First-principles data

gas-phase reaction AlBr3(OH2) → AlBr3 + H2O | a collision-limit estimate on PBE0-D3(BJ) (remark: not checked against measurements) | log10 of the upper limit to the high-pressure-limit rate constant (s⁻¹) at 200 °C: 5.2 | log10 of the upper limit to the high-pressure-limit rate constant (s⁻¹) at 300 °C: 7.1 | log10 of the upper limit to the high-pressure-limit rate constant (s⁻¹) at 400 °C: 8.5
gas-phase reaction InMe2(NMe2) → InMe2 + NMe2 | a collision-limit estimate on ωB97M(2)//PBE0-D3(BJ) (remark: not checked against measurements) | log10 of the upper limit to the high-pressure-limit rate constant (s⁻¹) at 200 °C: -10.3 | log10 of the upper limit to the high-pressure-limit rate constant (s⁻¹) at 300 °C: -5.0 | log10 of the upper limit to the high-pressure-limit rate constant (s⁻¹) at 400 °C: -1.4
gas-phase reaction ScF2 → ScF + F | a collision-limit estimate on ωB97M(2)//PBE0-D3(BJ) (remark: not checked against measurements; a ground state's spin is unsure) | log10 of the upper limit to the high-pressure-limit rate constant (s⁻¹) at 200 °C: -53.6 | log10 of the upper limit to the high-pressure-limit rate constant (s⁻¹) at 300 °C: -41.6 | log10 of the upper limit to the high-pressure-limit rate constant (s⁻¹) at 400 °C: -33.1
the gas-phase reaction [GaMe2(OH)]2 → 2 GaMe2(OH) | a collision-limit estimate on ωB97M-V//PBE0-D3(BJ) (remark: not checked against measurements) | log10 of the upper limit to the high-pressure-limit rate constant (s⁻¹) at 200 °C: 0.9 | log10 of the upper limit to the high-pressure-limit rate constant (s⁻¹) at 300 °C: 4.3 | log10 of the upper limit to the high-pressure-limit rate constant (s⁻¹) at 400 °C: 6.6
gas-phase reaction La(dmp)3 → La(dmp)2 + dmp, dmp: 3-dimethylaminopropyl | a collision-limit estimate on PBE0-D3(BJ) (remark: not checked against measurements; the functionals disagree widely) | log10 of the upper limit to the high-pressure-limit rate constant (s⁻¹) at 200 °C: -11.5 | log10 of the upper limit to the high-pressure-limit rate constant (s⁻¹) at 300 °C: -5.7 | log10 of the upper limit to the high-pressure-limit rate constant (s⁻¹) at 400 °C: -1.6
gas-phase reaction Ni(CO)3(PMe3) → Ni(CO)2(PMe3) + CO | a collision-limit estimate on ωB97M-V//PBE0-D3(BJ) (remark: not checked against measurements; unsure, as CCSD(T) disagrees) | log10 of the upper limit to the high-pressure-limit rate constant (s⁻¹) at 200 °C: 6.8 | log10 of the upper limit to the high-pressure-limit rate constant (s⁻¹) at 300 °C: 8.9 | log10 of the upper limit to the high-pressure-limit rate constant (s⁻¹) at 400 °C: 10.4
gas-phase reaction CrI2 → CrI + I | a collision-limit estimate on PBE0-D3(BJ) (remark: not checked against measurements) | log10 of the upper limit to the high-pressure-limit rate constant (s⁻¹) at 200 °C: -10.1 | log10 of the upper limit to the high-pressure-limit rate constant (s⁻¹) at 300 °C: -5.6 | log10 of the upper limit to the high-pressure-limit rate constant (s⁻¹) at 400 °C: -2.5
gas-phase reaction BMe2(dmae) → BMe2 + dmae, dmae: 2-dimethylaminoethoxo | a collision-limit estimate on r²SCAN-D4//PBE0-D3(BJ) (remark: not checked against measurements) | log10 of the upper limit to the high-pressure-limit rate constant (s⁻¹) at 200 °C: -35.2 | log10 of the upper limit to the high-pressure-limit rate constant (s⁻¹) at 300 °C: -25.3 | log10 of the upper limit to the high-pressure-limit rate constant (s⁻¹) at 400 °C: -18.3
gas-phase reaction AgCl(C2Me2) → AgCl + butyne, C2Me2: 2-butyne, butyne: 2-butyne | a collision-limit estimate on PBE0-D3(BJ) (remark: not checked against measurements) | log10 of the upper limit to the high-pressure-limit rate constant (s⁻¹) at 200 °C: 4.1 | log10 of the upper limit to the high-pressure-limit rate constant (s⁻¹) at 300 °C: 6.3 | log10 of the upper limit to the high-pressure-limit rate constant (s⁻¹) at 400 °C: 7.9
gas-phase reaction Se(NMe2) → Se + NMe2 | a collision-limit estimate on r²SCAN-D4//PBE0-D3(BJ) (remark: not checked against measurements) | log10 of the upper limit to the high-pressure-limit rate constant (s⁻¹) at 200 °C: -9.7 | log10 of the upper limit to the high-pressure-limit rate constant (s⁻¹) at 300 °C: -5.1 | log10 of the upper limit to the high-pressure-limit rate constant (s⁻¹) at 400 °C: -1.9
gas-phase reaction Pt(iPr-fmd)2 → Pt(iPr-fmd) + iPr-fmd, iPr-fmd: N,N'-diisopropylformamidinato | a collision-limit estimate on ωB97M(2)//PBE0-D3(BJ) (remark: not checked against measurements) | log10 of the upper limit to the high-pressure-limit rate constant (s⁻¹) at 200 °C: -29.7 | log10 of the upper limit to the high-pressure-limit rate constant (s⁻¹) at 300 °C: -20.6 | log10 of the upper limit to the high-pressure-limit rate constant (s⁻¹) at 400 °C: -14.3
gas-phase reaction AsH2(nPr) → AsH2 + nPr | a collision-limit estimate on r²SCAN-D4//PBE0-D3(BJ) (remark: not checked against measurements) | log10 of the upper limit to the high-pressure-limit rate constant (s⁻¹) at 200 °C: -6.6 | log10 of the upper limit to the high-pressure-limit rate constant (s⁻¹) at 300 °C: -2.1 | log10 of the upper limit to the high-pressure-limit rate constant (s⁻¹) at 400 °C: 1.1
the gas-phase reaction ScPhCl2 → ScCl2 + Ph | a collision-limit estimate on CCSD(T)//PBE0-D3(BJ) (remark: not checked against measurements) | log10 of the upper limit to the high-pressure-limit rate constant (s⁻¹) at 200 °C: -20.2 | log10 of the upper limit to the high-pressure-limit rate constant (s⁻¹) at 300 °C: -13.5 | log10 of the upper limit to the high-pressure-limit rate constant (s⁻¹) at 400 °C: -8.8
gas-phase reaction WCl2(NH2)4 → WCl2(NH2)3 + NH2 | a collision-limit estimate on ωB97M(2)//PBE0-D3(BJ) (remark: not checked against measurements) | log10 of the upper limit to the high-pressure-limit rate constant (s⁻¹) at 200 °C: -4.0 | log10 of the upper limit to the high-pressure-limit rate constant (s⁻¹) at 300 °C: -0.1 | log10 of the upper limit to the high-pressure-limit rate constant (s⁻¹) at 400 °C: 2.6
gas-phase reaction Pt(CO)3(PF3) → Pt(CO)2(PF3) + CO | a collision-limit estimate on r²SCAN-D4//PBE0-D3(BJ) (remark: not checked against measurements) | log10 of the upper limit to the high-pressure-limit rate constant (s⁻¹) at 200 °C: 9.6 | log10 of the upper limit to the high-pressure-limit rate constant (s⁻¹) at 300 °C: 11.2 | log10 of the upper limit to the high-pressure-limit rate constant (s⁻¹) at 400 °C: 12.4
gas-phase reaction VI4 → VI3 + I | a collision-limit estimate on CCSD(T)//PBE0-D3(BJ) (remark: not checked against measurements; the program warned about an electronic state) | log10 of the upper limit to the high-pressure-limit rate constant (s⁻¹) at 200 °C: -3.7 | log10 of the upper limit to the high-pressure-limit rate constant (s⁻¹) at 300 °C: 0.0 | log10 of the upper limit to the high-pressure-limit rate constant (s⁻¹) at 400 °C: 2.6
the gas-phase reaction ZnMeF → ZnMe + F | a collision-limit estimate on r²SCAN-D4//PBE0-D3(BJ) (remark: not checked against measurements) | log10 of the upper limit to the high-pressure-limit rate constant (s⁻¹) at 200 °C: -41.9 | log10 of the upper limit to the high-pressure-limit rate constant (s⁻¹) at 300 °C: -31.6 | log10 of the upper limit to the high-pressure-limit rate constant (s⁻¹) at 400 °C: -24.4
gas-phase reaction SnH2(CO) → SnH2 + CO | a collision-limit estimate on CCSD(T)//PBE0-D3(BJ) (remark: not checked against measurements) | log10 of the upper limit to the high-pressure-limit rate constant (s⁻¹) at 200 °C: 12.2 | log10 of the upper limit to the high-pressure-limit rate constant (s⁻¹) at 300 °C: 12.8
gas-phase reaction AlH2(OtBu) → AlH(OtBu) + H | a collision-limit estimate on r²SCAN-D4//PBE0-D3(BJ) (remark: not checked against measurements) | log10 of the upper limit to the high-pressure-limit rate constant (s⁻¹) at 200 °C: -20.1 | log10 of the upper limit to the high-pressure-limit rate constant (s⁻¹) at 300 °C: -13.7 | log10 of the upper limit to the high-pressure-limit rate constant (s⁻¹) at 400 °C: -9.1
gas-phase reaction CuCl(C2H4) → CuCl + C2H4 | a collision-limit estimate on PBE0-D3(BJ) (remark: not checked against measurements) | log10 of the upper limit to the high-pressure-limit rate constant (s⁻¹) at 200 °C: -0.8 | log10 of the upper limit to the high-pressure-limit rate constant (s⁻¹) at 300 °C: 2.3 | log10 of the upper limit to the high-pressure-limit rate constant (s⁻¹) at 400 °C: 4.5
gas-phase reaction TaF3 → TaF2 + F | a collision-limit estimate on PBE0-D3(BJ) (remark: not checked against measurements; a ground state's spin is unsure) | log10 of the upper limit to the high-pressure-limit rate constant (s⁻¹) at 200 °C: -49.0 | log10 of the upper limit to the high-pressure-limit rate constant (s⁻¹) at 300 °C: -37.5 | log10 of the upper limit to the high-pressure-limit rate constant (s⁻¹) at 400 °C: -29.4
gas-phase reaction MnCp(CO)2(PMe3) → MnCp(CO)(PMe3) + CO | a collision-limit estimate on r²SCAN-D4//PBE0-D3(BJ) (remark: not checked against measurements) | log10 of the upper limit to the high-pressure-limit rate constant (s⁻¹) at 200 °C: -7.0 | log10 of the upper limit to the high-pressure-limit rate constant (s⁻¹) at 300 °C: -2.3 | log10 of the upper limit to the high-pressure-limit rate constant (s⁻¹) at 400 °C: 0.9
gas-phase reaction Hf(SiH3)Cl3 → HfCl3 + SiH3 | a collision-limit estimate on r²SCAN-D4//PBE0-D3(BJ) (remark: not checked against measurements) | log10 of the upper limit to the high-pressure-limit rate constant (s⁻¹) at 200 °C: -8.5 | log10 of the upper limit to the high-pressure-limit rate constant (s⁻¹) at 300 °C: -3.9 | log10 of the upper limit to the high-pressure-limit rate constant (s⁻¹) at 400 °C: -0.7
gas-phase reaction Zn(NiPr2)2 → Zn(NiPr2) + NiPr2 | a collision-limit estimate on ωB97M-V//PBE0-D3(BJ) (remark: not checked against measurements) | log10 of the upper limit to the high-pressure-limit rate constant (s⁻¹) at 200 °C: -13.4 | log10 of the upper limit to the high-pressure-limit rate constant (s⁻¹) at 300 °C: -7.4 | log10 of the upper limit to the high-pressure-limit rate constant (s⁻¹) at 400 °C: -3.1